Simulation summary

NdPrTe₂ in R-3m was studied in the free ion's multiplets, where its 300 K effective moment of the f-block ion in the free-ion limit equals 3.6 μ_B.
Rh₂Ru₂SrB₄ in P-4 was studied in r²SCAN, with independent particles, where its thin-film extinction coefficient (k) at λ = 365 nm equals 2.57 and its real part of the film's complex refractive index at 365 nm equals 2.75.
Within Boltzmann equation in r²SCAN, B3 MgO (temperature: 300) is found to have a mean κ_lat at room temperature obtained by solving the phonon Boltzmann equation with r2SCAN force constants of 126.69 W/(m·K), a lattice contribution to the thermal conductivity along the least conducting axis at room temperature, calculated by solving the BTE with the r²SCAN functional of 126.69 W/(m·K), a max/min LTC anisotropy at room temperature (DFT-r2SCAN + BTE) of 1.00, an average phonon linewidth-to-frequency ratio at room temperature from the Boltzmann transport equation with r2SCAN of 0.40 % and a proportion of κL due to wave-like phonon tunnelling at room temperature (Boltzmann equation, r2SCAN) of 1.00 %. As measured, MgO (Fm-3m) has a thermal conductivity of 36 W/(m K) (filler material).
The (211) surface of fluorite-type PtSn2 in Fm-3m was studied in DFT-r2SCAN, where its surface energy γ equals 0.72 J/m^2.
Al₅ScN₅ in P3m1 was studied in DFT-r2SCAN, where its bandwidth of hyperbolic dispersion equals 0.00 eV, its C* (CIE L*C*h) equals 8, its L* value equals 48, its CIE a* equals -8, its b* equals 1 and its lowest principal plasma energy equals 0.00 eV.
Within DFT-r2SCAN, Al₆RhCo in P-6m2 is found to have a minimum plasma energy ħω_p over all directions of 3.73 eV, a maximum directional plasma frequency ωp,max of 4.14 eV, an a-axis plasma energy ħω_p of 4.14 eV, a b-axis plasma energy ħω_p of 4.14 eV, an unscreened plasma frequency along c of 3.73 eV and an RMS Fermi velocity vF,rms of 7.44 10⁵ m/s.
BaLi₂SiS₄ in I-42m was studied in DFT-r2SCAN, where its modulus of rigidity (G) equals 24 GPa and its elastic modulus equals 61 GPa.
Sc₂S₃ in Fddd was studied in r²SCAN+rVV10, where its B0 equals 64 GPa.